crystal & symmetry & functional & mean interband ε″ (800–2500 nm) \\
\hline
HfPt4Rh & C2/m & r2SCAN & 59 \\
Ba3Pt & Cmcm & r2SCAN+rVV10 & 28 \\
AgPPd5 & P4/mmm & r2SCAN & 35 \\
Pt3Rh2Ta3 & Immm & r2SCAN & 44 \\
Mo2Ti & I4/mmm & r2SCAN & 41 \\
Nb4SiBi2 & I4/mcm & r2SCAN & 28 \\
Ru2Tm5 & C2/c & r2SCAN & 36 \\
BiLaSe & I4/mmm & r2SCAN+rVV10 & 4.8 \\
Mn2Ta3 & P4/mmm & r2SCAN & 27 \\
CGa2Hf4N & P-3m1 & r2SCAN & 24 \\
MnNi4Pt4 & I4/mmm & r2SCAN & 45 \\
La2NiGe & P21/m & r2SCAN & 30 \\